Computed values

Crystal & Symmetry & Theory & Directionally averaged Drude plasma energy [eV] \\
\hline
cubic Lu$_4$GeAs$_3$ & Pm$\bar{3}$m, #221 & r2SCAN, from the Fermi surface & 3.53 \\
trigonal K$_2$HfTe$_2$Cl & P$\bar{3}$m1, #164 & r2SCAN+rVV10, from the Fermi surface & 2.69 \\
cubic LaRu$_4$P$_{12}$ & Im$\bar{3}$, #204 & r2SCAN, from the Fermi surface & 1.55 \\
tetragonal MgCdIn$_2$ & I4/mmm, #139 & r2SCAN+rVV10, from the Fermi surface & 9.24 \\